DFT results

Task: estimate the HSE06 result for Na2Pb2S3 (C2/m).
Answer: bulk modulus 25 GPa

Q: What does PET-OMat-S+D3(BJ) (machine-learned potential) give for LiNaPb2Br4Cl2 (#1)?
A: The bulk modulus is 20 GPa.

Q: What does PBEsol give for AlNbO4 (#13)?
A: The bulk modulus is 209 GPa.

Task: estimate the HISS result for CrCoNiPt (Pmmm) (remark: doubtful).
Answer: bulk modulus 135 GPa